{"compound": "W-site K in amorphous W2C", "system": "mean over sites", "method": "RPBE on r²SCAN geometries", "remark": "not checked against measurements; a learned potential made the glass; some hops differ from the host atom's; only 1 site gave a value; sites were chosen for an easy hop of the host's atom", "binding energy to a neighbouring W vacancy (positive if they attract) [eV]": 0.97}
{"compound": "amorphous In-Ga oxide (In:Ga = 1:2)", "system": "O atom (neighbours Ga at 1.82 Å (which has 5 O), Ga at 1.90 Å (5 O), In at 2.14 Å (4 O); 3.18 Å from the defect) at an O vacancy holding one H (charge 0; as H on metal; the missing O was bonded to 1 In and 3 Ga; nearest metals Ga at 1.4 Å, Ga at 2.2 Å, In at 2.3 Å, Ga at 2.7 Å and Ga at 3.3 Å)", "method": "DFT (r2SCAN)", "remark": "a learned potential made the glass; it may ionize in a larger cell; this form is never the stable one in HSE06", "net s spin on the atom (in its PAW sphere) [electrons]": 0.010, "net p spin on the atom (in its PAW sphere) [electrons]": 0.053}
{"compound": "interstitial H near the Al2O3/As-terminated GaAs(001) interface", "system": "1.0 Å into the GaAs from interface 2, the lower As-terminated (001) face of GaAs against Al2O3, bonded to 1 As at charge +1, bonded to 1 As at charge -1, Fermi level at the VBM of GaAs, against H2 molecules", "method": "HISS", "remark": "one site in one model; not checked against measurements", "formation energy (charge +1) [eV]": -0.97, "formation energy (charge 0) [eV]": 0.34, "formation energy (charge -1) [eV]": 1.16}
{"compound": "zinc-blende InP", "space_group": "F-43m", "system": "N on P's site next to interstitial H, charge +1, C3v symmetry", "method": "PBEsol at r²SCAN's lattice", "bond length H-N (at the defect, 64-site cell, one k-point) [Å]": 1.038}
{"compound": "In-Zn-O in the amorphous phase (In:Zn at. ratio 2:1)", "system": "In atom (with a share of the trapped electrons; neighbours O at 2.18, 2.18 and 2.21 Å; nearest metal Zn at 2.76 Å; 2.22 Å from the defect) at an O vacancy (charge 0; the missing O was bonded to 1 In and 3 Zn; nearest metals Zn at 1.9 Å, In at 2.2 Å, Zn at 2.3 Å, Zn at 2.3 Å and In at 3.3 Å)", "method": "HSE06 on r²SCAN geometries", "remark": "such values missed their lab check, which had only other elements; a learned potential made the glass; includes a lasting rearrangement of the glass", "quadrupole coupling C_Q of ¹¹⁵In [MHz]": -259, "field-gradient asymmetry η": 0.70}
{"compound": "CH2NH2* → CHNH2* + H* step on Al-terminated D0₂₃-ZrAl3(110)", "method": "r²SCAN+rVV10//rev-vdW-DF2", "remark": "not checked against measurements", "reaction energy (each species adsorbed separately) [eV]": 0.94}
{"compound": "gaseous Ga(NCO)", "system": "name: (isocyanato)gallium", "method": "binary-encounter-Bethe (BEB) theory on G0W0 levels//ωB97X-D3(BJ)", "remark": "not checked against measurements", "electron energy at the peak of the ionization cross section [eV]": 84}
{"compound": "amorphous Hf2Si2O5N2", "system": "reaction Si-O + HCl → Si-Cl + H-O of one molecule with one Si-O bond, at one 1.61 Å bond picked for a low transition state, with the attacked Si bonded to 3 O and 1 N, and the leaving O to 2 Si at an angle of 176° to the bond, with the molecule beside it, before it reacts", "method": "r²SCAN+rVV10", "remark": "a learned potential made the glass", "distance from the attacked Si to the leaving O [Å]": 1.61, "distance from the attacked Si to the molecule's Cl [Å]": 3.83, "distance from the molecule's Cl to the transferred H [Å]": 1.30, "distance from the leaving O to the transferred H [Å]": 4.99}
{"compound": "low-cristobalite SiO2 (101) facet carrying trimethylsilyloxy groups at 2.4/nm² and OH at 2.4/nm²", "system": "C atom (in a molecule with no bond to the surface; bonded to 3 H and C) of intact adsorbed BuPO3H2, coverage 0.61 per nm²", "method": "r²SCAN ΔSCF on r²SCAN+rVV10 geometries", "remark": "not checked against measurements; one of several forms of this termination", "core-level C 1s binding-energy shift (relative to C bonded to 3 H and C in gaseous BuPO3H2) [eV]": -0.55, "initial-state part of the C 1s shift (relative to C bonded to 3 H and C in gaseous BuPO3H2) [eV]": 0.06, "final-state (screening) part of the C 1s shift (relative to C bonded to 3 H and C in gaseous BuPO3H2) [eV]": -0.61}
{"compound": "isolated slab with 8 metal-atom layers built from bulk ferroelectric Pca21 Hf0.5Zr0.5O2 in the (101) orientation", "system": "polar axis c, Hf and Zr in alternate planes, with 1 × (O added as a peroxide) on each face per 37 Å² cell", "method": "PBEsol on r²SCAN+rVV10 geometries", "remark": "not checked against measurements", "energy of the crystal that it was cut from relative to the bulk monoclinic (P21/c) phase [meV per cation]": 55.2}
{"compound": "decomposition of surface-bound CH3CH2CH2CH to surface-bound CH3CH2CH2C and hydrogen adatom on Ir(100)", "method": "harmonic transition-state theory on RPBE//rev-vdW-DF2", "log10 of the forward rate constant in s⁻¹ (200 °C)": 10.8, "log10 of the forward rate constant in s⁻¹ (300 °C)": 11.2, "log10 of the forward rate constant in s⁻¹ (400 °C)": 11.4, "log10 of the backward rate constant in s⁻¹ (300 °C, per site at unit coverages)": 4.8}
{"compound": "unmodified NiAl (110) surface", "system": "ordered monolayer of the sulfonic acid C18H38O3S (R-SO3H → RSO3* + ½ H2, R = octadecyl), 4.33 molecules per nm², 1 per cell", "method": "rev-vdW-DF2", "remark": "this kind of calculation missed its lab check", "monolayer thickness (from the uncoated surface's top atom to the molecules', not counting H) [Å]": 21.5}
{"compound": "clean Si(100)-p(2×2) (buckled dimers) + 13.5 Cl/nm²", "system": "one impact of a neutral 25 eV Ar atom, incident along the normal, on a line that passes 1.76 Å from Cl 2.7 Å below the top and 1.50 Å from Si 7.7 Å below the top, slab at 0 K, at the moment of the greatest force on the projectile", "method": "RPBE on r²SCAN geometries", "remark": "not checked against measurements; one trajectory, not a mean", "potential energy (relative to the slab at rest and the projectile far away) [eV]": 14.23}
{"compound": "Os", "space_group": "P6_3/mmc", "system": "substitutional Mg atom (Mg_Os)", "method": "DFT (r2SCAN)", "remark": "not checked against measurements", "solution energy (against bulk Mg) [eV]": 1.09}
{"compound": "BAs", "space_group": "F-43m", "system": "Be interstitial at the B-core 90° Shockley partial dislocation, Burgers vector 1/6⟨112⟩, line along ⟨110⟩, glide plane (111), core structure: glide set, with the double-period reconstruction, one defect per 13.5 Å of line", "method": "HSE06 on r²SCAN geometries", "remark": "the same calculation in r2SCAN missed its lab check in Si; includes the potential of a charged line, which depends on the cell", "binding energy to the dislocation (positive if they attract, charge +2) [eV]": 1.71}
{"compound": "WC", "space_group": "P-6m2", "system": "unsupported 1.28-nm-thick nanosheet with (0001) faces, made, 9 atomic layers, both faces W-terminated, with 6.8 O atoms/nm² adsorbed in an ordered layer on the top face, 300 K, current along [1-100]", "method": "PBEsol on rescaled r²SCAN geometries", "remark": "not checked against measurements", "ballistic conductance per width [G₀/nm]": 6.16, "ballistic conductance per cross-sectional area [×10¹⁵ S/m²]": 0.375, "ratio to the bulk's ballistic conductance per area": 1.24, "ratio to the bulk's conductivity (at the same constant relaxation time)": 1.24, "ratio to the clean film's ballistic conductance (along the same crystal direction)": 0.882}
{"compound": "gaseous BCl2(OtBu)", "system": "name: (tert-butoxy)dichloroborane", "method": "G0W0@ωB97X-D3(BJ)//ωB97X-D3(BJ)", "binding energy of occupied level 7 (counted from the highest, with levels of like energy grouped) [eV]": 13.1, "binding energy of occupied level 8 (counted from the highest, with levels of like energy grouped) [eV]": 13.7, "binding energy of occupied level 9 (counted from the highest, with levels of like energy grouped) [eV]": 14.0, "binding energy of occupied level 10 (counted from the highest, with levels of like energy grouped) [eV]": 14.7, "binding energy of occupied level 11 (counted from the highest, with levels of like energy grouped) [eV]": 15.0, "binding energy of occupied level 12 (counted from the highest, with levels of like energy grouped) [eV]": 16.1}
{"compound": "diffusion of the pair of substitutional Co and a vacancy on Rh sites in bulk CsCl-type RhAl", "method": "DFT (r2SCAN)", "remark": "not checked against measurements", "migration barrier [eV]": 3.63}
{"compound": "bare Ge(100), with buckled dimers (p(2×2))", "system": "Hf atom (bonded to 4 I, and to Ge of the surface) of intact adsorbed HfI4, coverage 0.78 per nm²", "method": "r²SCAN ΔSCF on r²SCAN+rVV10 geometries", "remark": "not checked against measurements; less sure for a transition metal in a compound", "initial-state part of the Hf 4f7/2 shift (relative to Hf bonded to 4 I in gaseous HfI4) [eV]": 0.24}
{"compound": "the aqueous reaction HCl + Al(OH)2(NHAlF2(H2O))(H2O) → Al(OH)2(NH2)(H2O) + AlF2Cl(H2O)", "system": "undissociated molecules at 1 mol/L in pure water, no explicit solvent", "method": "ωB97M-V/SMD//B3LYP-D4", "remark": "checked against only a few measurements", "Gibbs energy of reaction at 25 °C [kJ/mol]": -60.8, "electronic energy of reaction [kJ/mol]": -55.6}
{"compound": "In-Zn-O in the amorphous phase (In:Zn at. ratio 1:2)", "system": "Zn atom (bonded to 4 O; to 5 O without the defect; 3.44 Å from the defect) at interstitial H (charge -1; as a hydroxyl; nearest metals Zn at 2.4 Å, Zn at 2.4 Å, In at 2.6 Å, In at 2.7 Å and Zn at 2.7 Å)", "method": "DFT (r2SCAN)", "remark": "not checked against measurements; a learned potential made the glass; it may ionize in a larger cell; metals trap two of the electrons, and in HSE06 such forms are almost never as stable as charge +1; includes a lasting rearrangement of the glass; without the cell's charged background, about 0.2 eV higher per unit of positive charge; with the core hole its sign may differ", "initial-state Zn 1s binding-energy shift (relative to its element's mean in the defect-free film) [eV]": -0.04, "initial-state Zn 1s binding-energy shift (relative to the same atom without the defect) [eV]": -0.20}
{"compound": "Zn,W co-doped antipolar orthorhombic Pbca Hf0.5Zr0.5O2 with 6.25% Zn and 6.25% W on the cation sites", "system": "stress-free, one quasi-random Hf14Zr14Zn2W2O64 cell", "method": "r²SCAN+rVV10", "effective coordination number of W": 6.6, "mean bond length of W [Å]": 1.979, "effective coordination number of O": 3.3, "mean bond length of O [Å]": 2.118}
{"compound": "Ga-Zn-O in the amorphous phase (Ga:Zn at. ratio 5:1)", "system": "O atom (bonded to 2 Ga and 1 Zn; 2.74 Å from the defect) at an O vacancy holding two H (charge 0; as two H on metals; the missing O was bonded to 3 Ga; nearest metals Ga at 1.7 Å, Ga at 1.9 Å, Ga at 2.0 Å, Ga at 3.2 Å and Zn at 3.2 Å)", "method": "DFT (r2SCAN)", "remark": "not checked against measurements; a learned potential made the glass; includes a lasting rearrangement of the glass; with the core hole its sign may differ", "initial-state O 1s binding-energy shift (relative to its element's mean in the defect-free film) [eV]": 0.44, "initial-state O 1s binding-energy shift (relative to the same atom without the defect) [eV]": -0.10}
{"compound": "monoclinic Ga2O3", "system": "Ca-on-Ga substitution neighboring a vacancy on the O sublattice (Ca_Ga–V_O), on the O site with 3 Ga neighbours at a mean 1.91 Å and the Ga site with 6 O neighbours at a mean 2.00 Å, net spin 0 μB at charge +1 and 1 μB at charge 0", "method": "HISS", "remark": "one charge is never the lowest (negative U); one vibration describes it poorly; from an extrapolated curve; such barriers missed their lab check, and real ones can be far lower", "classical capture barrier from the configuration-coordinate curves (electron capture at charge +1) [eV]": 0.23, "Marcus capture barrier (electron capture at charge +1) [eV]": 0.12}
{"compound": "H-terminated Si0.5Ge0.5(100)-(2×1) (one H per dimer atom)", "system": "band of the Ge-H stretch of GeH bonded to three Si (one mode per cell) at the reacting site after the step Si-H* + Hf(NEtMe)4 → Si-Hf(NEtMe)3* + HNEtMe, 1.2 nm² cell", "method": "r²SCAN+rVV10", "remark": "one random arrangement of the alloy; the product may have lower forms", "mean length of the stretching bonds [Å]": 1.545, "Cartesian force constant between the bond's two atoms (along the bond) [eV/Å²]": 14.5}
{"compound": "*HCHO → *CH2 + *O on Rh(111) predosed with chlorine to 6.0 atoms nm⁻²", "system": "1.01 nm² cell", "method": "harmonic transition-state theory on r²SCAN+rVV10//rev-vdW-DF2", "remark": "the same calculation in rev-vdW-DF2 missed its lab check on clean surfaces' barriers; the slab's lower magnetic state isn't used", "log10 of the forward rate constant in s⁻¹ (200 °C)": -2.1, "log10 of the forward rate constant in s⁻¹ (300 °C)": 0.3, "log10 of the forward rate constant in s⁻¹ (400 °C)": 2.1, "log10 of the backward rate constant in s⁻¹ (300 °C, per site at unit coverages)": 2.2, "log10 of the reaction probability per collision from the gas (300 °C, if the layer doesn't block it)": -9.1}
{"compound": "gas-phase reaction of the precursor Ir(hfac)(CO)2 with the co-reactant NH3, giving IrH(hfac)(NH2)(CO)2 by oxidative addition", "system": "hfac: hexafluoroacetylacetonate", "method": "ωB97X-D3(BJ)", "reaction entropy at 298 K and 1 bar [J/(mol K)]": -149.1, "zero-point contribution to the reaction enthalpy [kJ/mol]": 3.2}
{"compound": "In-Ga-O in the amorphous phase (In:Ga at. ratio 2:1)", "system": "O atom (bonded to 3 In and 1 Ga; 2.91 Å from the defect) at interstitial H (charge -1; as a hydroxyl; nearest metals Ga at 2.4 Å, In at 2.6 Å, Ga at 2.8 Å, In at 3.0 Å and In at 3.1 Å)", "method": "DFT (r2SCAN)", "remark": "such values missed their lab check; a learned potential made the glass; metals trap two of the electrons, and in HSE06 such forms are almost never as stable as charge +1", "quadrupole coupling C_Q of ¹⁷O [MHz]": 3.87, "field-gradient asymmetry η": 0.42}
{"compound": "clean Pt(111) surface", "system": "C atom (in C2H5Zn; bonded to 2 H, C and Zn) of the adsorbed product of the step ZnEt2 → ZnEt* + Et*, coverage 0.94 per nm²", "method": "RPBE ΔSCF on r²SCAN+rVV10 geometries", "remark": "its lab check passed, but had no case like this; the program warned about the relaxation's electronic state; the product may have lower forms", "core-level C 1s binding energy (from the Fermi level, calibrated to one measured line) [eV]": 282.83}
{"compound": "ordered Ga0.75Al0.25P", "space_group": "P-43m", "system": "interstitial Mg atom (Mg_i), an ordered alloy, with the pure elements as reservoirs", "method": "rev-vdW-DF2 with HSE06 band edges", "remark": "a lower state may be missing; not checked against measurements", "formation energy with Fermi level in mid gap [eV]": 1.70, "most stable charge with Fermi level in mid gap [e]": 2}
{"compound": "defect complex of an oxygen vacancy and an added nitrogen atom near the a-La2O3/a-HfO2 heterointerface", "system": "0.5 Å into the amorphous HfO2 from interface 1", "method": "hybrid DFT (HSE06)", "remark": "one site in one model; a lower structure may be missing; includes a wider rearrangement of the stack; not checked against measurements", "binding energy (positive if bound) relative to a free N atom (charge +2 before and after) [eV]": 2.06, "binding energy (positive if bound) relative to a free N atom (Fermi level at the VBM of amorphous La2O3) [eV]": 7.48}
{"compound": "zinc blende GaAs", "system": "Si-on-Ga substitution neighboring a vacancy on the Ga sublattice (Si_Ga–V_Ga), charge 0, spin 1, about C1 symmetry, nucleus: As with 4 Ga at 2.45 to 2.48 Å, 4.02 Å from the atom with the most spin", "method": "hybrid DFT (HSE06)", "remark": "the ground state is unsure; the isotropic part lacks core polarization; in a test radical the isotropic part was over 25% off the all-electron value", "principal ⁷⁵As hyperfine value (smallest in size) [MHz]": 5.84, "principal ⁷⁵As hyperfine value (middle in size) [MHz]": 6.49, "principal ⁷⁵As hyperfine value (largest in size) [MHz]": 32.9}